First-principles data

According to HSE06 with spin-orbit coupling, zinc blende ZnS has a difference between the minimum direct gap and the fundamental gap (HSE06+SOC) of 0.00 eV.
At the HSE06 with spin-orbit coupling level, Ca2AuSb [Fm-3m] shows a difference between the minimum direct gap and the fundamental gap (HSE06+SOC) of 0.00 eV.
At the HSE06 with spin-orbit coupling level, hexagonal YI3 [P63/mmc, #194] shows a difference between the minimum direct gap and the fundamental gap (HSE06+SOC) of 0.00 eV.
At the HSE06 with spin-orbit coupling level, orthorhombic Na2AuSb [Cmcm, #63] shows a difference between the minimum direct gap and the fundamental gap (HSE06+SOC) of 0.07 eV.
According to HSE06 with spin-orbit coupling, orthorhombic Cs2CuSb [Cmcm, #63] has a difference between the minimum direct gap and the fundamental gap (HSE06+SOC) of 0.13 eV.
At the HSE06 with spin-orbit coupling level, tetragonal PaCI [P4/nmm, #129] shows a difference between the minimum direct gap and the fundamental gap (HSE06+SOC) of 0.09 eV.
According to HSE06 with spin-orbit coupling, tetragonal Cs2GeI2Br4 [P4/mmm, #123] has a difference between the minimum direct gap and the fundamental gap (HSE06+SOC) of 0.00 eV.